BMe3 adsorbed on amorphous Al2O3 with 7.2 OH per nm², intact molecule, surface coverage 0.90 nm^-2 / r2SCAN+rVV10 (remark: one small patch, and a learned potential made the glass; the surface is metastable, as it has a lower form) / minimum B-O distance between adsorbate B and surface O 1.64 Å / largest Δr(B–C) upon adsorption 0.063 Å / largest Δr(C–H) upon adsorption 0.010 Å
BMe3 adsorbed on Ru(0001), with a quarter layer of O in hcp hollows (2×2), intact molecule, surface coverage 0.99 nm^-2 / r2SCAN+rVV10 / minimum B-O distance between adsorbate B and surface O 1.64 Å / largest Δr(B–C) upon adsorption 0.069 Å / largest Δr(C–H) upon adsorption 0.043 Å